crystal	case	theory	remark	C_Q(⁷¹Ga) [MHz]	quadrupole asymmetry parameter η
amorphous InGaZnO4 generated with a cooling rate of 3 K/ps	Ga atom (bonded to 4 O; 3.55 Å from the defect) at an O vacancy holding one H (charge -1; as H on metal; the missing O was bonded to 3 In; nearest metals In at 1.6 Å, In at 2.1 Å, In at 2.2 Å, Ga at 2.9 Å and Ga at 3.5 Å)	DFT-r2SCAN	such values missed their lab check; a learned potential made the glass; metals trap two of the electrons, and in HSE06 such forms are almost never as stable as charge +1; the sign means little, as η is near 1	21.9	0.93